First-principles data

TaMoAu [P21/m]; DFT-r2SCAN; absorption of a small sphere in water (400 to 700 nm) 7.8 μm²/μm³; absorption of a small sphere in water (700 to 1350 nm) 3.7 μm²/μm³
Cu8Sn [I4/mmm]; DFT-r2SCAN; absorption of a small sphere in water (400 to 700 nm) 26 μm²/μm³; absorption of a small sphere in water (700 to 1350 nm) 1.1 μm²/μm³
CaRhSi [P2_1/c]; DFT-r2SCAN; absorption of a small sphere in water (400 to 700 nm) 18 μm²/μm³; absorption of a small sphere in water (700 to 1350 nm) 6.6 μm²/μm³
molybdenum digermanide [P6_222]; DFT-r2SCAN; absorption of a small sphere in water (400 to 700 nm) 7.1 μm²/μm³; absorption of a small sphere in water (700 to 1350 nm) 2.0 μm²/μm³
BaPd2In2 [I4/mmm]; DFT-r2SCAN; absorption of a small sphere in water (400 to 700 nm) 34 μm²/μm³; absorption of a small sphere in water (700 to 1350 nm) 4.4 μm²/μm³
Y2Pd4CuP3 [P-4m2]; DFT-r2SCAN; absorption of a small sphere in water (400 to 700 nm) 19 μm²/μm³; absorption of a small sphere in water (700 to 1350 nm) 7.6 μm²/μm³
AcMgTlH [P4/nmm]; DFT-r2SCAN; absorption of a small sphere in water (400 to 700 nm) 12 μm²/μm³; absorption of a small sphere in water (700 to 1350 nm) 7.5 μm²/μm³
La2Rh2Au [P4/mbm]; DFT-r2SCAN; absorption of a small sphere in water (400 to 700 nm) 15 μm²/μm³; absorption of a small sphere in water (700 to 1350 nm) 4.4 μm²/μm³
Mg3RuAg2In3 [P-62m]; DFT-r2SCAN; absorption of a small sphere in water (400 to 700 nm) 13 μm²/μm³; absorption of a small sphere in water (700 to 1350 nm) 4.5 μm²/μm³
CaAuSi [Imm2]; DFT-r2SCAN; absorption of a small sphere in water (400 to 700 nm) 12 μm²/μm³; absorption of a small sphere in water (700 to 1350 nm) 7.3 μm²/μm³
PtAg4Zn5 [P4/mmm]; DFT-r2SCAN; absorption of a small sphere in water (400 to 700 nm) 22 μm²/μm³; absorption of a small sphere in water (700 to 1350 nm) 1.8 μm²/μm³
Ca2Pd2Hg [Immm]; DFT-r2SCAN; absorption of a small sphere in water (400 to 700 nm) 28 μm²/μm³; absorption of a small sphere in water (700 to 1350 nm) 8.7 μm²/μm³
Ca3Cu2Si4 [C2/m]; DFT-r2SCAN; absorption of a small sphere in water (400 to 700 nm) 15 μm²/μm³; absorption of a small sphere in water (700 to 1350 nm) 8.2 μm²/μm³
AuBiSb [P2_13]; r2SCAN+rVV10; absorption of a small sphere in water (400 to 700 nm) 10 μm²/μm³; absorption of a small sphere in water (700 to 1350 nm) 3.4 μm²/μm³
Nb4NiGe [P4/mcc]; DFT-r2SCAN; absorption of a small sphere in water (400 to 700 nm) 11 μm²/μm³; absorption of a small sphere in water (700 to 1350 nm) 3.4 μm²/μm³
Pd9GaSn2 [P4/mmm]; DFT-r2SCAN; absorption of a small sphere in water (400 to 700 nm) 13 μm²/μm³; absorption of a small sphere in water (700 to 1350 nm) 2.7 μm²/μm³
MoCo2Pt [I-4m2]; DFT-r2SCAN; absorption of a small sphere in water (400 to 700 nm) 6.8 μm²/μm³; absorption of a small sphere in water (700 to 1350 nm) 3.1 μm²/μm³
Cu2AuGeS4 [I-42m]; DFT-r2SCAN; absorption of a small sphere in water (400 to 700 nm) 7.1 μm²/μm³; absorption of a small sphere in water (700 to 1350 nm) 14 μm²/μm³
La4PtAg3 [P4/mmm]; DFT-r2SCAN; absorption of a small sphere in water (400 to 700 nm) 25 μm²/μm³; absorption of a small sphere in water (700 to 1350 nm) 8.5 μm²/μm³
TiPtAu [P4/nmm]; DFT-r2SCAN; absorption of a small sphere in water (400 to 700 nm) 7.8 μm²/μm³; absorption of a small sphere in water (700 to 1350 nm) 3.1 μm²/μm³
BaGa2Sn4 [Cmmm]; DFT-r2SCAN; absorption of a small sphere in water (400 to 700 nm) 11 μm²/μm³; absorption of a small sphere in water (700 to 1350 nm) 2.9 μm²/μm³
Mg5Pd6Pt [Immm]; DFT-r2SCAN; absorption of a small sphere in water (400 to 700 nm) 21 μm²/μm³; absorption of a small sphere in water (700 to 1350 nm) 4.8 μm²/μm³
CaRhPt2B [P4/mmm]; DFT-r2SCAN; absorption of a small sphere in water (400 to 700 nm) 15 μm²/μm³; absorption of a small sphere in water (700 to 1350 nm) 3.1 μm²/μm³
Sc2Pd3Zn2 [C2/m]; DFT-r2SCAN; absorption of a small sphere in water (400 to 700 nm) 24 μm²/μm³; absorption of a small sphere in water (700 to 1350 nm) 5.8 μm²/μm³